## Sc2SrO4 in Ama2, under biaxial strain of +0.5% in the (010) plane
HSE06+BSE results
refractive index at 589 nm with excitons: 1.949

## Ni2In-type SrF2 in P63/mmc
HSE06+BSE results
refractive index at 589 nm with excitons: 1.642
experiment: SrF2 (C1, Fm-3m): refractive index = 1.442 (at 589 nm)

## SnIn2SrO6 in R3
HSE06+BSE results
refractive index at 589 nm with excitons: 2.116

## wurtzite MgTe in P63mc, +1.5% shear strain between [11-20] and [1-100]
HSE06+BSE results
refractive index at 589 nm with excitons: 2.742